formula  symmetry  method  remark  excess enthalpy over a mechanical mixture of P-42m MgScRhPt and P-42m MgTiRhPt [meV atom⁻¹]
Mg4ScTi3Rh4Pt4  P-42m  PET-OMAD-S (machine-learned potential)  doubtful: the cell and its end members may not have kept one structure  0.287